Calculations on gaseous Ho2C30H54O12 in the saturated vapor over solid Ho(O2CtBu)3 (chain structure, space group P63/m, an ordered model of a disordered crystal) with PBE0-D4//rev-vdW-DF2 (remark: the same calculation in rev-vdW-DF2 missed its lab check on differences between like compounds; melting and decomposition are ignored; this method overstates metal-organics' vapor pressures, on average over tenfold; the volume may be wrong, to judge by measurements; a very soft mode may overstate the entropy and pressure) yield a mole fraction (at the temperature where the vapor pressure is 1 Torr) of 0.081.
Calculations on the Lu-Ti pair (LuHf–TiHf) in monoclinic HfO2 (charge +1, spin 1, about C1 symmetry, nucleus: Lu with 7 O at 2.14 to 2.30 Å, part of the defect, 3.88 Å from the atom with the most spin) with HSE06 (remark: the isotropic part lacks core polarization) yield a principal ¹⁷⁵Lu hyperfine value (smallest in size) of -16.1 MHz, a principal ¹⁷⁵Lu hyperfine value (middle in size) of -16.8 MHz and a principal ¹⁷⁵Lu hyperfine value (largest in size) of -17.9 MHz.
Calculations on the band of the C-C stretch of CH bonded to two C and Ir (mixed with the skeletal bend at Ir bonded to two C and 9 Ir; the 3rd highest in wavenumber of 3 such; one mode per cell) at the reacting site after the step RuCp2 → Ru(C5H5)* + C5H5* on clean Ir(111) surface (cell covering 1.0 square nanometres) with PBEsol (remark: the product may have lower forms) yield a mean length of the stretching bonds of 1.479 Å.
Calculations on SiH3Cl adsorbed on a silicon-terminated C54 TiSi2(111) surface already carrying 3.7 N(CH3)2 per square nanometer (1.36 nm² of surface per periodic cell) with r2SCAN+rVV10//rev-vdW-DF2 (remark: the same calculation in rev-vdW-DF2 missed its lab check on clean surfaces; an adsorbed state may be short-lived; it may split as it lands; a pose with a barely broken bond is lower) yield a change in adsorption energy from the clean surface (positive if weaker) of -0.03 eV.
With r2SCAN, we obtain for an isolated 1.22 nm thick (100) slab of Pt-Al compound PtAl (P2_13) (10 atomic layers thick, Al/Pt termination on both sides, each cut 0.92 Å above the adjacent Al/Pt layer, ordered F adsorption on the top side at a coverage of 4.2 atoms/nm²) (remark: this method missed its lab check on elements' work functions) a work function (mean of the top and bottom faces) of 5.61 eV.
Calculations on Se on S's site beside a vacancy of S across the layer in free-standing monolayer 2H-MoS2 with HSE06 (remark: such sites, shapes and spins missed their lab check) yield a net spin moment (charge -1) of 1 μB, a distance from the Se atom to its nearest neighbour, Mo (charge -1) of 2.49 Å and a Bader charge of the Se atom (charge -1) of -0.53 e.
Calculations on a Mn substitutional on Si (MnSi) in Si2N2O (Cmc2_1) (charge -1, spin 2, about C1 symmetry, nucleus: N with 2 Si at 1.67 Å and 1 Mn at 1.96 Å, 1.96 Å from the atom with the most spin) with HSE06 yield a principal ¹⁴N hyperfine value (smallest in size) of 2.66 MHz, a principal ¹⁴N hyperfine value (middle in size) of 3.58 MHz, a principal ¹⁴N hyperfine value (largest in size) of 4.74 MHz and a core-polarization part of the isotropic ¹⁴N hyperfine coupling of -0.54 MHz.
Calculations on W migration in bulk Mo with PBEsol (remark: the same calculation in r2SCAN missed its lab check) yield a migration barrier of the pair of substitutional W and a vacancy on Mo sites of 1.50 eV.